TaPtSe4 (P2/m)
functional: DFT (PBEsol)
DOS within ~0.2 eV of EF: 0.539 states/eV per atom

zavaritskite (BiOF)
functional: WC
remark: doubtful: it includes the strain energy of another functional's geometry
ΔEf: -1.82 eV atom⁻¹

orthorhombic SiSe2 (Ibam), ε_biax = +1.5% in the (100) plane
functional: r2SCAN+D3(BJ)
lowest optical-branch frequency at the BZ center (negative for an imaginary mode): 51.41 1/cm

CoWP (Pnma), ε_biax = +1% in the (001) plane
functional: SevenNet-l3i5 (machine-learned potential)
strain energy: 2.211 meV atom⁻¹
mean in-plane normal stress in the tension-positive convention: 2.867 GPa